r2SCAN run on Co₆InTi₅ [P3̄m1] finished: energy of formation = -0.4 eV/atom
HSE06 run on AgF₅Mg₂ [Cmcm] finished: calculated least direct gap = 4.28 eV, calculated band gap with spin-orbit coupling = 4.23 eV
r2SCAN run on Ni₆PbY₁₂ [Im3̄] finished: energy of formation = -0.4 eV/atom
r2SCAN run on K₂Mo₃O₁₂Th [C2/c] finished: shear modulus = 22 GPa, Young's modulus = 57 GPa
Boltzmann equation in r²SCAN, with Ca's mass set to 24.3 run on Ca₂S₄Sn [Pnma], temperature: 300, mass of: Ca, mass: 24.3 finished: mean lattice thermal conductivity at 300 K by the Boltzmann equation in r2SCAN, with one element's mass changed = 3.98 W/(m K), lattice thermal conductivity in its best direction at 300 K by the Boltzmann equation in r2SCAN, with one element's mass changed = 4.76 W/(m K), lattice thermal conductivity in its worst direction at 300 K by the Boltzmann equation in r2SCAN, with one element's mass changed = 3.06 W/(m K), ratio of the best direction's lattice thermal conductivity to the worst's at 300 K by the Boltzmann equation in r2SCAN, with one element's mass changed = 1.56, mean lattice thermal conductivity with one isotope of each element at 300 K by the Boltzmann equation in r2SCAN, with one element's mass changed = 4.05 W/(m K), mean width of the phonons, as a share of their frequency, at 300 K by the Boltzmann equation in r2SCAN, with one element's mass changed = 1.52 %
r²SCAN+U run on Fe₁₀O₂₉Sr₁₀ [Pmmm] finished: volume = 12 Å³/atom
HSE06 run on N₄SiSnZn₂ [Pmn2₁] finished: lattice thermal conductivity in its best direction at 300 K by the Boltzmann equation in HSE06 = 43.20 W/(m K)
r2SCAN run on BiNaO₆Pb₂ [R3] finished: electronic permittivity by r2SCAN = 6.58
AMSET without the carriers' screening of phonons (r²SCAN's bands fitted to HSE06's, with spin-orbit coupling) run on BeCdSn2P4 [I-4] finished: mobility of holes at 600 K by AMSET = 89 cm²/(V s), peak power factor with holes at 600 K by AMSET = 36.6 μW/(cm K²), Seebeck coefficient with 10¹⁹ holes per cm³ at 600 K by AMSET = 382 μV/K, peak figure of merit with holes at 600 K for an assumed lattice = 0.99, mobility of holes at 600 K by AMSET along the second-best axis = 94 cm²/(V s), rate at which polar phonons scatter holes in the pure crystal at 600 K = 39.0 per ps
r2SCAN run on CuScSi [P6̄2m], (112̄1) facet finished: surface energy = 1.6 J/m2
PBEsol run on Sb₂Sc₃Se [Immm], wavelength: 555, thickness: 200 finished: least plasma energy over polarisations = 3.44 eV, ratio of the second-greatest to the greatest of the three principal plasma energies = 1, reflectance at 555 nm = 43 %, plasmonic quality −ε1/ε2 at 555 nm = 0.00, lightness L* = 71.4, redness a* = 1
derived from AMSET without the carriers' screening of phonons (r²SCAN's bands fitted to HSE06's, with spin-orbit coupling), and from the phonons' Boltzmann equation (r²SCAN+rVV10) run on GaLa₂N₃ [C2/c] finished: peak figure of merit with electrons at 600 K for the lattice scaled from 300 K = 0.18
PBEsol run on BeCdS₂ [Pna2₁] finished: volume = 19 Å³/atom
evGW0 run on GaInMgS₄ [I4̄] finished: calculated band gap = 4.1 eV
r2SCAN run on wurtzite-derived beryllium silicon nitride, temperature: 300 finished: lattice thermal conductivity along c at 300 K by the Boltzmann equation in r2SCAN = 147.95 W/(m K)
r²SCAN, from the optical spectrum run on LaNi₄Rh [Cmmm] finished: plasma energy of the free electrons = 3.76 eV
BSE on r²SCAN run on Ruddlesden–Popper Sr3Ti2O7 [I4/mmm], element: O, site: O1 finished: depth of the O K edge's first peak under the conduction band by the Bethe-Salpeter equation = 0.1 eV, linear dichroism of the O K edge = 2.57 Mb
HSEsol run on MgP₂ [Pna2₁] finished: volume = 23 Å³/atom
r²SCAN+rVV10 run on cadmium tin phosphide chalcopyrite finished: lattice thermal conductivity along a at 300 K by the Boltzmann equation in r2SCAN = 16.57 W/(m K), lattice thermal conductivity along b at 300 K by the Boltzmann equation in r2SCAN = 16.57 W/(m K), lattice thermal conductivity along c at 300 K by the Boltzmann equation in r2SCAN = 16.92 W/(m K), free path beyond which half of the heat is carried at 300 K by the Boltzmann equation in r2SCAN = 312.0 nm, mean lattice thermal conductivity with one isotope of each element at 300 K by the Boltzmann equation in r2SCAN = 17.44 W/(m K), share of the heat-carrying phonons' scattering that is by four-phonon collisions at 300 K by the Boltzmann equation in r2SCAN = 18.8 %; vs lab value: thermal conductivity 14 W/(m K) (chalcopyrite, 300 K)
r2SCAN run on Co₅MoTi₆ [Immm] finished: density = 6.86 g/cm³, energy above competing phases = 11 meV/atom, cohesive energy = 5.11 eV/atom, states at Fermi level = 0.50 per eV per atom
r2SCAN run on DyMgPd [P6̄2m] finished: density = 7.59 g/cm³, energy above competing phases = -14 meV/atom, states at Fermi level = 0.80 per eV per atom
r²SCAN+U run on B₄FeLi₄Mn₃O₁₂ [P1] finished: bulk modulus = 98 GPa
r2SCAN run on InAlSeS2 [Cmc21] finished: electronic permittivity by r2SCAN = 5.61
HSE06 run on beta-Al2TiO5 [Cmcm] finished: lattice thermal conductivity along b at 300 K by the Boltzmann equation in HSE06 = 12.59 W/(m K), lattice thermal conductivity along c at 300 K by the Boltzmann equation in HSE06 = 11.34 W/(m K), free path beyond which half of the heat is carried at 300 K by the Boltzmann equation in HSE06 = 99.4 nm, mean lattice thermal conductivity with one isotope of each element at 300 K by the Boltzmann equation in HSE06 = 11.46 W/(m K), share of the heat-carrying phonons' scattering that is by four-phonon collisions at 300 K by the Boltzmann equation in HSE06 = 9.7 %, lattice thermal conductivity in its best direction at 300 K by the Boltzmann equation in HSE06 = 12.59 W/(m K); vs lab value: thermal conductivity 2 W/(m K) (orthorhombic, ceramic, 293 K)